DFT results

Task: estimate the r²SCAN result for the (10-10) surface of CoAuCuSn3 (P-3m1) (10.6 Å film).
Answer: mean nearest-neighbor separation 2.573 Å, film thickness measured between the outermost atomic centers 9.369 Å and separation of the closest pair of atoms 2.472 Å

Q: What does r²SCAN+D3(BJ) give for a freestanding sheet of monoclinic Nb₂TiSe₆ (#12) (1 layer)?
A: The mean nearest-neighbor separation is 2.574 Å, the thickness between the outermost atoms is 3.308 Å, the a-axis lattice constant is 3.500 Å and the cell parameter along the b axis is 18.25 Å.

Q: What does r²SCAN give for the (010) monoclinic Mo₂AsS₂ surface (#11) (9.5 Å film)?
A: The mean nearest-neighbor separation is 2.365 Å, the film thickness measured between the outermost atomic centers is 9.009 Å and the separation of the closest pair of atoms is 2.259 Å.

Task: estimate the r²SCAN result for the (11-20) rhombohedral In₄PAs₃ surface (#166) (4.0 Å film).
Answer: mean nearest-neighbor separation 2.575 Å, film thickness measured between the outermost atomic centers 2.431 Å and separation of the closest pair of atoms 2.521 Å

Q: What does HSE give for the (110) cubic PdTl₂F₆ surface (#225) (6.0 Å film)?
A: The mean nearest-neighbor separation is 2.115 Å, the film thickness measured between the outermost atomic centers is 5.244 Å and the separation of the closest pair of atoms is 1.899 Å.

Task: estimate the r²SCAN result for the (101) tetragonal Rb₂TcCl₂Br₄ surface (#139) (17.5 Å film).
Answer: mean nearest-neighbor separation 2.676 Å, film thickness measured between the outermost atomic centers 14.78 Å and separation of the closest pair of atoms 2.345 Å

Task: estimate the GGA-PBEsol result for the (10-10) trigonal Fe₂Co surface (#164) (13.7 Å film).
Answer: mean nearest-neighbor separation 2.377 Å, film thickness measured between the outermost atomic centers 12.47 Å and separation of the closest pair of atoms 2.260 Å

Q: What does r²SCAN give for the (100) orthorhombic UBC surface (#63) (3.6 Å film)?
A: The mean nearest-neighbor separation is 1.800 Å, the film thickness measured between the outermost atomic centers is 1.626 Å and the separation of the closest pair of atoms is 1.590 Å.

Task: estimate the r²SCAN result for the (010) monoclinic IrTe₅ surface (#12) (4.1 Å film).
Answer: mean nearest-neighbor separation 2.591 Å, film thickness measured between the outermost atomic centers 2.709 Å and separation of the closest pair of atoms 2.510 Å

Task: estimate the r²SCAN+D3(BJ) result for a freestanding sheet of monoclinic InGa₂TeSe₂ (#8) (2 layers).
Answer: mean nearest-neighbor separation 2.530 Å, thickness between the outermost atoms 13.70 Å and mean spacing of neighbouring layers 8.389 Å

Task: estimate the HSE result for the (010) monoclinic SrW₂O₆ surface (#12) (4.4 Å film).
Answer: mean nearest-neighbor separation 1.877 Å, film thickness measured between the outermost atomic centers 3.841 Å and separation of the closest pair of atoms 1.759 Å

Task: estimate the HSE result for the (11-20) surface of Li2MgZnN2 (R3m) (5.2 Å film).
Answer: mean nearest-neighbor separation 2.027 Å, film thickness measured between the outermost atomic centers 4.598 Å and separation of the closest pair of atoms 1.980 Å

Q: What does HSE give for the (010) monoclinic MgHgZnTe₃ surface (#8) (8.9 Å film)?
A: The mean nearest-neighbor separation is 2.675 Å, the film thickness measured between the outermost atomic centers is 7.304 Å and the separation of the closest pair of atoms is 2.597 Å.

Q: What does r²SCAN+D3(BJ) give for a freestanding sheet of monoclinic Hf₃TaSe₈ (#10) (1 layer)?
A: The mean nearest-neighbor separation is 2.635 Å, the thickness between the outermost atoms is 3.173 Å, the a-axis lattice constant is 3.683 Å and the cell parameter along the b axis is 12.79 Å.

Task: estimate the HSE result for the (100) trirutile NiTa₂O₆ surface (7.1 Å film).
Answer: mean nearest-neighbor separation 1.907 Å, film thickness measured between the outermost atomic centers 6.771 Å and separation of the closest pair of atoms 1.806 Å

Task: estimate the HSE result for the (010) surface of Na5Cl4Br (C2/m) (6.0 Å film).
Answer: mean nearest-neighbor separation 2.778 Å, film thickness measured between the outermost atomic centers 4.296 Å and separation of the closest pair of atoms 2.728 Å

Task: estimate the r²SCAN result for the (101) surface of BaCaPb (P4/nmm) (8.9 Å film).
Answer: mean nearest-neighbor separation 3.299 Å, film thickness measured between the outermost atomic centers 8.273 Å and separation of the closest pair of atoms 3.107 Å

Task: estimate the GGA-PBEsol result for the (010) monoclinic Sr₆N₂OF₃ surface (#12) (5.6 Å film).
Answer: mean nearest-neighbor separation 2.428 Å, film thickness measured between the outermost atomic centers 3.788 Å and separation of the closest pair of atoms 2.347 Å

Q: What does r²SCAN give for the (010) monoclinic Ba₃Ag₂Sn₂ surface (#12) (9.9 Å film)?
A: The mean nearest-neighbor separation is 3.076 Å, the film thickness measured between the outermost atomic centers is 7.680 Å and the separation of the closest pair of atoms is 2.789 Å.

Task: estimate the r²SCAN result for the (100) surface of Ta2VRu5 (Pbam) (8.0 Å film).
Answer: mean nearest-neighbor separation 2.479 Å, film thickness measured between the outermost atomic centers 6.881 Å and separation of the closest pair of atoms 2.273 Å

Task: estimate the r²SCAN result for the (100) tetragonal Hf₂Ni₂Au surface (#127) (3.5 Å film).
Answer: mean nearest-neighbor separation 2.570 Å, film thickness measured between the outermost atomic centers 2.054 Å and separation of the closest pair of atoms 2.504 Å

Q: What does GGA-PBEsol give for a film with its surfaces parallel to the (100) planes of Zn₂In₃ (about 11 Å thick, with Mg for the outermost In)?
A: The mean nearest-neighbor separation is 2.712 Å, the thickness between the outermost atoms is 8.882 Å and the minimum distance d_min from a substitution site to any atom in the rest of the slab is 2.800 Å.

Q: What does r²SCAN give for the (100) tetragonal MgInAl surface (#129) (10.8 Å film)?
A: The mean nearest-neighbor separation is 2.921 Å, the film thickness measured between the outermost atomic centers is 9.420 Å and the separation of the closest pair of atoms is 2.666 Å.

Task: estimate the r²SCAN+rVV10 result for a freestanding sheet of tetragonal In₂PbF₄ (#139) (1 layer).
Answer: mean nearest-neighbor separation 2.463 Å, thickness between the outermost atoms 5.848 Å and a-axis lattice constant 4.034 Å